Al(acac) adsorbed on Ru(10-15), acac: acetylacetonate
functional: rev-vdW-DF2
remark: this method missed its lab check
formation energy (against Al(s), CH4(g), H2O(g) and H2(g)): 0.63 eV